First-principles data

Task: estimate the rev-vdW-DF2 result for an ordered monolayer of the thiol C6H6S (R-SH → RS* + H*, R = phenyl, H* on a surface anion) on adsorbate-free RuO$_{2}$(110) (molecules packed at 2.55 per nm², 1 to a cell) (remark: r2SCAN+rVV10's magnetism here may be an artefact; without spin, though the layer may be magnetic).
Answer: avg. no. of bonds to substrate 1 per molecule and molecule–substrate bond length d(S–Ru) 2.28 Å

Q: What does rev-vdW-DF2 give for an ordered monolayer of the sulfonic acid C6H6O3S (R-SO3H → RSO3* + H*, R = phenyl, H* on a surface anion) on unpassivated (110) face of rutile-structured GeO$_{2}$ (molecules packed at 4.2 per nm², 3 to a cell) (remark: sensitive to the slab's thickness; not every molecule is bonded to the surface; protons moved, so the layer isn't quite the equation's product)?
A: The avg. no. of bonds to substrate is 1 per molecule and the mean bonding distance between oxygen in the molecule and germanium in the surface is 1.99 Å.